W(110) (clean surface), reaction Mo(cht)(CO)3 → C10H7MoO3* + H* (by C-H scission; Mo(cht)(CO)3 = tricarbonyl(cycloheptatriene)molybdenum) at a full inhibitor layer of butylphosphonic acid (bound by BuPO3H2 → PC4H10O3* + ½ H2; 5.4 per nm²), lateral cell area 1.48 nm², under 10 Pa of gas | transition-state theory on optB88-vdW//r2SCAN+rVV10 (remark: not checked against measurements; a surface atom is drawn up, over an unknown barrier; from a constrained structure, not a true saddle; the final products' energy is unknown; the inhibitors move aside, over an unknown barrier; with estimated vibrations) | log10 of net reaction events per site per second at 150 °C, disregarding competing reactions -106.9 | log10 of net reaction events per site per second at 250 °C, disregarding competing reactions -87.4 | log10 of net reaction events per site per second at 350 °C, disregarding competing reactions -74.1